First-principles data

crystal, symmetry, functional, remark, result
orthorhombic Mn1 Na3 O4, Pmn21, r2SCAN+U, -, calculated direct band gap 2.14 eV
orthorhombic Ba3 Ca3 Mo2 N8, P212121, HSE06 hybrid DFT, -, calculated direct band gap 3.30 eV
TaSb3O8, Pc, HSE06 hybrid DFT, -, calculated direct band gap 3.84 eV; calculated band-gap energy (incl. SOC) 3.48 eV
orthorhombic Cd1 Cs1 Tb1 Te3, Cmcm, HSE06 hybrid DFT, 4f levels left out, calculated direct band gap 2.25 eV; calculated band-gap energy (incl. SOC) 1.93 eV